{"compound": "tetragonal intermetallic AgZnGa6", "space_group": "P4/mmm", "system": "on the lattice of MgZnGa6", "method": "PBEsol", "electronic DOS in a window of about ±0.2 eV centered on the Fermi energy [states/eV per atom]": 0.372}